| compound | space group | method | elastic modulus C33 [GPa] | elastic modulus C44 [GPa] | Poisson's ratio (Voigt–Reuss–Hill average) | polycrystalline P-wave velocity [km/s] | polycrystalline shear wave velocity [km/s] | elastic Debye temperature θ_D [K] |
|---|---|---|---|---|---|---|---|---|
| AuAg4Zn4 | I4/mmm | r2SCAN | 107.0 | 54.23 | 0.413 | 3.609 | 1.388 | 186.7 |